CdPb5S2Se4 (No. 1), on the lattice of CdHg5S2Se4 by revM11 -> calculated band gap 4.57 eV
F2H3NOPbS (No. 2), at 0.5 GPa by r2SCAN+rVV10+SOC -> calculated band gap 4.51 eV
chalcopyrite BCuSe2 (No. 122), at 12 GPa by GGA-PBEsol -> calculated band gap 1.13 eV
C3H9ClGe (P21/m), on the lattice of C3H9ClSi by HSE06+D3 -> calculated band gap 6.85 eV
O2Si (No. 40) by r2SCAN0 -> calculated band gap 8.56 eV; vs expt.: O2Si (hexagonal, P3121): band gap = 8.9 eV (direct)
B19 TiAu (Pmma), -0.75% uniaxial strain along [010] by GGA-PBEsol -> calculated band gap 0.00 eV
CS2 (No. 60) by GW (G0W0 from HSE06) -> calculated band gap 6.27 eV
Nb6FeRh (Pm-3) by HSE -> calculated band gap 0.00 eV
MgOSc2Zr (No. 123) by HSE -> calculated band gap 0.00 eV
La3Cu2Zn4 (C2/m), +2.4% shear strain between [100] and [010] by HISS -> calculated band gap 0.00 eV
YScAl2N4 (I-4m2) by r2SCANh -> calculated band gap 2.11 eV
La4RhAg3 (Pmm2), -0.75% biaxial strain in the (100) plane by HSE -> calculated band gap 0.00 eV
Nb2O8Pb3 (No. 166), on the lattice of Ba3Nb2O8 by DFT-LDA -> calculated band gap 3.10 eV; vs expt.: unstrained Nb2O8Pb3 (phase not stated): band gap = 2.72 eV
Cd2Nb2O7 (C2/m), on the lattice of Mg2Nb2O7 by HSE -> calculated band gap 4.72 eV
CoNiW2P4 (P-3m1), at 3 GPa by GGA-PBEsol -> calculated band gap 0.00 eV
Mn2NpSi2 (No. 123) by PBEsol+SOC -> calculated band gap 0.00 eV